First-principles data

Within HSE06 + transition-state theory with r2SCAN prefactors, interstitial H in amorphous In-Ga-Zn oxide (In:Ga:Zn = 2:3:1) (174-atom sample no. 6) (remark: a learned potential made the glass; the activation energy is too high, to judge by measurements) is found to have a common logarithm of the pre-exponential diffusion constant D₀ in cm² s⁻¹, charge state +1, 100 to 400 °C of -2.0.
Within HISS + transition-state theory with r2SCAN prefactors, hydrogen interstitial in a-InGaZnO4 (independent structural model 4 with 168 atoms) (remark: a learned potential made the glass; the activation energy is too high, to judge by measurements) is found to have a common logarithm of the pre-exponential diffusion constant D₀ in cm² s⁻¹, charge state +1, 100 to 400 °C of -0.5.
Within HISS + transition-state theory with r2SCAN prefactors, interstitial H in amorphous In-Ga-Zn-O with an In:Ga:Zn atomic ratio of 4:1:1 (independent structural model 4 with 174 atoms) (remark: a learned potential made the glass; the activation energy is too high, to judge by measurements) is found to have a common logarithm of the pre-exponential diffusion constant D₀ in cm² s⁻¹, charge state +1, 100 to 400 °C of -0.6.
Within r2SCAN + transition-state theory, interstitial H in amorphous In-Ga-Zn-O with an In:Ga:Zn atomic ratio of 2:1:2 (independent structural model 7 with 161 atoms) (remark: a learned potential made the glass; the activation energy is too high, to judge by measurements) is found to have a common logarithm of the pre-exponential diffusion constant D₀ in cm² s⁻¹, charge state +1, 100 to 400 °C of -1.0.
Within DD-PBE0 + transition-state theory with r2SCAN prefactors, interstitial H in amorphous In-Ga-Zn-O with an In:Ga:Zn atomic ratio of 2:1:1 (independent structural model 1 with 171 atoms) (remark: a learned potential made the glass; the activation energy is too high, to judge by measurements) is found to have a common logarithm of the pre-exponential diffusion constant D₀ in cm² s⁻¹, charge state +1, 100 to 400 °C of -1.3.
Within HISS + transition-state theory with r2SCAN prefactors, interstitial H in amorphous In-Ga-Zn-O with an In:Ga:Zn atomic ratio of 1:1:2 (independent structural model 8 with 162 atoms) (remark: a learned potential made the glass; the activation energy is too high, to judge by measurements) is found to have a common logarithm of the pre-exponential diffusion constant D₀ in cm² s⁻¹, charge state +1, 100 to 400 °C of -1.5.
Within HSE06 + transition-state theory with r2SCAN prefactors, amorphous indium gallium oxide (In:Ga = 1:1 in atomic ratio) with interstitial hydrogen (independent structural model 4 with 180 atoms) (remark: a learned potential made the glass; the activation energy is too high, to judge by measurements) is found to have a common logarithm of the pre-exponential diffusion constant D₀ in cm² s⁻¹, charge state +1, 100 to 400 °C of -1.4.
Within DD-PBE0 + transition-state theory with r2SCAN prefactors, V_O in amorphous In-Zn-O (In:Zn = 1:2 at. ratio) (independent structural model 1 with 156 atoms) (remark: a learned potential made the glass; not checked against measurements) is found to have a common logarithm of the pre-exponential diffusion constant D₀ in cm² s⁻¹, charge state +2, 100 to 400 °C of -1.5.